First-principles data

r2SCAN gives Fe2WAl (space group P4/mmm, No. 123) a sizes of spin moments (with spin-orbit coupling, Fe) of 2.48 μB.